Computed values

A (102) slab of orthorhombic Sr2IrO5 [Pnma] was studied in r²SCAN, where its surface energy γ equals 0.87 J/m2. orthorhombic Pt5Zn2Si [Pbam] was studied in r²SCAN, where its E_f equals -0.61 eV atom⁻¹. Within HSE06, c-sodium tetraselenophosphate is found to have a computed smallest direct gap of 2.01 eV. cubic Ba4TiBi4 [P-43n] was studied in the study of doping limits (r2SCAN+rVV10, against HSE06's band edges), where its EC − EF at the n-type doping limit equals 0.14 eV and its E_pin(p-type) − E_VBM equals 0.24 eV.